DFT results

With hybrid DFT (HSE06), we obtain for the Nb-Y pair (Nb_Zr–Y_Zr) in m-zirconia (charge +1, spin 1/2, about C1 symmetry, nucleus: Y with 7 O at 2.18 to 2.36 Å, part of the defect, 2.36 Å from the atom with the most spin) (remark: the isotropic part lacks core polarization) an isotropic ⁸⁹Y hyperfine coupling a of 3.33 MHz and an axial ⁸⁹Y hyperfine coupling b (A∥ = a + 2b) of 0.13 MHz.
Calculations on substitutional Y on the Ti site (Y_Ti) in anatase (titanium dioxide) (charge 0, spin 1/2, about C2v symmetry, nucleus: Y with 6 O at 2.12 to 2.33 Å, part of the defect, 2.33 Å from the atom with the most spin) with r2SCAN on HSE06 geometries (remark: a lower, rearranged state exists; the isotropic part lacks core polarization) yield an isotropic ⁸⁹Y hyperfine coupling a of 4.99 MHz and an axial ⁸⁹Y hyperfine coupling b (A∥ = a + 2b) of -0.53 MHz.